Calculated properties

Q: What does RPBE ΔSCF on r2SCAN+rVV10 geometries give for a surface Rh atom (bonded to 9 Rh, and to N of the adsorbate; 0.1 Å above the adsorbate-free surface's top heavy atom) beside intact adsorbed HNMe2 on pristine Rh(111) (θ = 1.01 nm⁻²) (remark: its lab check passed, but had no case like this)?
A: The Rh 3d5/2 binding energy (referenced to the Fermi level, calibrated to one measured line) is 307.13 eV and the Rh 3d5/2 CLS relative to the substrate component is -0.09 eV.